Compound & Symmetry & System & Theory & Result \\
\hline
HfSnSe$_4$ (hafnium tin selenide) & No. 12 & (100) plane strained biaxially by +3.6% & PBE+D3(BJ) & longest distance from Sn to its first shell of neighbours 2.842 Å; strain normal to the (100) plane -2.847 % \\
Sr$_2$FeNiO$_6$ (strontium iron nickel oxide) & No. 123 & +3.38% [001]/[100] shear strain & AM05 & calculated band gap 0.00 eV \\
luzonite Al$_{0.25}$Ga$_{0.75}$As & - & - & r2SCAN meta-GGA & volume 22.8 Å³ per atom \\
ordered Hf$_{0.5}$Zr$_{0.5}$O$_2$ & No. 65 & (001) plane strained biaxially by -3% & GGA-PBEsol & calculated smallest direct gap 3.789 eV \\